Simulation summary

Within r2SCAN, PdTe5 [No. 12] ((001) plane strained biaxially by -1%) is found to have a computed E_gap of 0.0 eV.

Within HSE06, HgCd3S4 [R3m] is found to have a computed E_gap of 1.5 eV.

In4B2P5As [No. 156] was studied in PBEsol0 (remark: doubtful: the k-mesh, or the interpolation on it, may be too coarse), where its computed E_gap equals 0.5 eV.

Within PBEsol+DMFT, CrC [No. 63] (at the lattice parameters of CrB) is found to have a computed E_gap of 0.0 eV.

Sc2GeO4 [No. 166] (under 6 GPa) was studied in LDA, where its computed E_gap equals 2.1 eV.

Within GAM, Co6Ag2FeNi [No. 38] is found to have a computed E_gap of 0.0 eV.

IrCuC4 [No. 65] (at the lattice parameters of IrCuO4) was studied in r2SCAN, where its computed E_gap equals 0.0 eV.

Within HSE06@PBE, Pb2ZrSnO6 [No. 6] ((001) plane strained biaxially by -0.75%) is found to have a computed E_gap of 3.7 eV.

Within HSE06, ordered GeSe0.5Te0.5 [No. 31] is found to have a computed E_gap of 0.8 eV.

Within PBEsol, WGeO4 [No. 52] ((001) plane strained biaxially by +1%) is found to have a computed E_gap of 1.3 eV.

Within r2SCAN, V4SiSe8 [F-43m] is found to have a computed E_gap of 0.0 eV.

rhombohedral BaBiO3 was studied in HSE06, where its computed E_gap equals 1.0 eV.

MnCo3Ni12 [No. 123] was studied in HISS, where its computed E_gap equals 0.0 eV.

Within LDA, Zn3Sn4GeO8 [Pm] (at 3 GPa) is found to have a computed E_gap of 0.4 eV.

Within ωB97X, MnPt3O8 [No. 166] is found to have a computed E_gap of 7.5 eV.

Cs6BiSbSe6 [No. 160] (at the lattice parameters of Cs6BiSbTe6) was studied in r2SCAN, where its computed E_gap equals 2.0 eV.